Calculated properties

Formula	Case	Method	Remark	Initial-state O 1s core-level binding energy shift relative to the O average in the defect-free film [eV]
a-InGaZnO4 (cooling rate 3 K/ps)	O atom (neighbours Ga at 1.89 Å (which has 5 O), Zn at 2.05 Å (4 O), Zn at 2.10 Å (5 O), In at 2.19 Å (4 O)), defect-free, quenched sample 7	r2SCAN	not checked against measurements; a learned potential made the glass	0.16